DFT results

At the ωB97X-D3(BJ) level, gaseous SbCl2(NEtMe)⁻ (doublet, anion of: dichloro(ethylmethylamido)antimony) shows a Hirshfeld charge on the Sb atom of 0.22 e, a Hirshfeld charge on each Cl atom of -0.47 e, a Hirshfeld charge on the ethylmethylamido ligand of -0.30 e, a Hirshfeld spin population on the Sb atom of 0.78, a Hirshfeld spin population on each Cl atom of 0.04 and a Hirshfeld spin population on the ethylmethylamido ligand of 0.14.
According to DFT (PBEsol), diffusion of the pair of substitutional P and a vacancy on Al sites along the (112)[1-10] symmetric tilt grain boundary in θ-CuAl2 (remark: not checked against measurements; a path might leave an antisite behind; a lower path may exist) has a migration barrier (along [1-10]) of 1.31 eV, a migration barrier in the easiest direction minus the bulk's of 0.30 eV and a migration barrier in the easiest direction minus the bulk's, plus the segregation energy of -0.74 eV.